Task: estimate the DFT-r2SCAN result for Tl2ScYSe4 (P2/m).
Answer: mean atomic volume 27.7 A^3/atom